Simulation summary

V2O5 (No. 62), molybdenum replacing vanadium (Mo_{V}), site 4c at 0.37 0.25 0.02 by r2SCAN+rVV10 with HSE06 band edges → (0/+) CTL above the VBM 2.65 eV, (0/+) CTL below the CBM 0.91 eV
Y2Pd (No. 62), neutral yttrium vacancy (V_{Y}), site 4c at 0.01 0.25 0.17, Y-rich by DFT (r2SCAN) → unrelaxed defect formation energy 2.51 eV, ΔM_net 0.0 μB
(100) half-Heusler ScNiBi surface (No. 216), terminated by half a layer of Ni over ScBi by DFT (r2SCAN) → outward relaxation of surface Ni atoms relative to the slab center -0.40 Å
scheelite-type YVO4 (No. 88), fluorine replacing oxygen (F_{O}) by r2SCAN with HSE06 band edges → (0/+) CTL above the VBM 2.88 eV, (0/+) CTL below the CBM 1.52 eV